Within DFT-LDA, VHf₂S₆ (P3̄1m) is found to have an electronic density of states near the Fermi level (within about 0.4 eV) of 0.438 states/eV per atom, a spin polarization near EF of 78.60 % and a maximum local spin moment of 1.025 μ_B.
Within AM05, zirconium-site scandium (Sc_Zr) in ordered ZrSb₀.₅P₀.₅ (P6₃/mmc) (1/16 substitution) (remark: doubtful: it includes the strain energy of another functional's geometry) is found to have a substitution energy of 0.0 eV.
MgHgZn₂Te₂Se₂ (P1) was studied in r2SCAN meta-GGA, where its direction-averaged hole mass mh (harmonic mean) equals 0.282 m₀, its G_Hill equals 19.86 GPa, its E_Hill equals 52.57 GPa, its formation energy referenced to the I4̄ phases of MgHgZn₂Te₄ and MgHgZn₂Se₄ equals 10.11 meV per atom, its νH equals 0.323 and its polycrystalline longitudinal sound velocity equals 3.663 km/s.
RhTeBr (R3m) was studied in r2SCAN+rVV10, where its conduction-band effective mass equals 0.60 m₀.
Within r2SCAN meta-GGA, Ta4Au (Fmmm) is found to have a lattice parameter a of 3.446 Å, a unit cell dimension b of 4.569 Å, a length of lattice vector c of 22.72 Å, a calculated density of 17.10 g/cm^3, a ⟨dNN⟩ of 2.833 Å and a minimum nearest-neighbour distance of 2.827 Å.
The (100) surface of Mg4Bi2N (I4/mmm) (10.9 Å film) was studied in MVS, where its electronic density of states near the Fermi level (within about 0.2 eV) equals 0.348 states/eV per atom.
Within vdW-DF2, a neutral vacant nickel site (Va_Ni) (site 1 of 3) in Ru₂CoNi₃Al₆ (P3m1) (36-atom simulation cell, with respect to the elemental phases) (remark: doubtful: it includes the strain energy of another functional's geometry) is found to have an energy of formation of 0.4 eV.
Within HSE06 hybrid DFT, neutral boron in an interstitial position (Bᵢ) in Zr₃N (R3̄c) (in the nitrogen-rich limit, using a cell of 32 atoms) (remark: doubtful: it includes the strain energy of another functional's geometry) is found to have an energy of formation of -0.7 eV.
Within r2SCAN meta-GGA, the (112̄0) facet of La₂BiTe (R3̄m) (film 6.9 angstroms in thickness) is found to have a work function of 3.1 eV.
Be₂Cd₃SSe₄ (Imm2) was studied in DFT (PBEsol), where its volume equals 22 Å^3/atom.
Within r2SCAN+SOC, TaRh₅Ga₄ (P4/mmm) is found to have an electronic density of states near the Fermi level (within about 0.2 eV) of 0.327 states/eV per atom.
Within DFT (PBEsol), the (110) surface of Co4Pt (I4/m) (4.0 Å film) is found to have an E_surf of 2.9 J/m².
Nb₂Fe₃Si (P6₃/mmc) was studied in PBEsol+DMFT, where its largest paramagnetic-state d-shell local moment at long times equals 0.848 μ_B and its instantaneous d-shell moment (maximum over sites) equals 1.923 μ_B.
Within HISS, a neutral vacant neptunium site (Va_Np) in NpAs₂ (P4/nmm) (periodic cell with 24 atoms) is found to have an electronic density of states near the Fermi level (within about 0.4 eV) of 0.389 states/eV per atom, a spin polarization near EF of 3.30 % and a maximum local spin moment of 2.931 μ_B.
Within DFT (PBEsol), ordered Hf₀.₅Ti₀.₅N (Pmmn) is found to have an electronic density of states near the Fermi level (within about 0.2 eV) of 0.348 states/eV per atom.
Within PET-OMat-S (machine-learned potential), ZrTi₃V₈N₄ (I4mm) is found to have a bulk modulus B of 195 GPa.